Calculated properties

Measurements on Bi4Ge3O12 (I-43d) find a thermal conductivity of 2.59 W/(m K) (eulytine, single crystal, 300 K). Boltzmann equation in r²SCAN gives eulytite-type BGO a ratio of coherence conductivity κc to total lattice thermal conductivity κL at 300 K (BTE with the r2SCAN functional) of 22.00 %, a ratio of largest to smallest principal lattice thermal conductivity at 300 K from the phonon Boltzmann equation at the r²SCAN level of 1.00, a lowest directional κL at 300 K (r2SCAN, phonon BTE) of 1.93 W m-1 K-1, an average phonon linewidth-to-frequency ratio at 300 K from the Boltzmann transport equation with r2SCAN of 2.85 % and an average κL (r2SCAN, 300 K) of 1.93 W m-1 K-1.
Boltzmann equation in r²SCAN predicts that MgZn3O4 (Cm, No. 8) has a ratio of coherence conductivity κc to total lattice thermal conductivity κL at 300 K (BTE with the r2SCAN functional) of 0.63 %, a ratio of largest to smallest principal lattice thermal conductivity at 300 K from the phonon Boltzmann equation at the r²SCAN level of 1.21, a lowest directional κL at 300 K (r2SCAN, phonon BTE) of 26.45 W m-1 K-1, an average phonon linewidth-to-frequency ratio at 300 K from the Boltzmann transport equation with r2SCAN of 0.92 % and an average κL (r2SCAN, 300 K) of 28.39 W m-1 K-1.
Boltzmann equation in r²SCAN predicts that La2CuInSe5 (Pnma, No. 62) has a ratio of coherence conductivity κc to total lattice thermal conductivity κL at 300 K (BTE with the r2SCAN functional) of 28.40 %, a ratio of largest to smallest principal lattice thermal conductivity at 300 K from the phonon Boltzmann equation at the r²SCAN level of 2.01, a lowest directional κL at 300 K (r2SCAN, phonon BTE) of 0.69 W m-1 K-1, an average phonon linewidth-to-frequency ratio at 300 K from the Boltzmann transport equation with r2SCAN of 3.93 %, a directionally averaged lattice thermal conductivity κL at 300 K from the r2SCAN phonon BTE of 0.94 W m-1 K-1 and an average lattice thermal conductivity at 300 K for a grain size of 20 nm (r2SCAN) of 0.659 W m-1 K-1.
Boltzmann equation in r²SCAN gives chromium tantalate (I41md, No. 109) a ratio of coherence conductivity κc to total lattice thermal conductivity κL at 300 K (BTE with the r2SCAN functional) of 2.56 % and an average frequency-normalised phonon broadening at 300 K at the r2SCAN level of 1.2 %.